DFT results

Within PBEsol, a neutral C interstitial in Ta8Mo (I4/mmm) (27-atom cell) (remark: doubtful) is found to have a DOS within ~0.4 eV of E_F of 1.015 states/eV per atom.
Within r2SCAN+SOC, a platinum atom occupying a gold lattice site (Pt_{Au}) in Mg2Y3Au2AgIn (Cm, #8) (1/6 substitution) is found to have a DOS within ~0.4 eV of E_F of 0.610 states/eV per atom.